rhombohedral Li₃Er₃SnS₈ (R-3m) by DFT (r2SCAN) → electron mass (in the ab plane) 0.26 m_e, electron mass (along c) 0.73 m_e
tetragonal Ta₄Pt₅Ge₅ (I-4) by DFT (r2SCAN) → electron mass (in the ab plane) 0.88 m_e, electron mass (along c) 0.35 m_e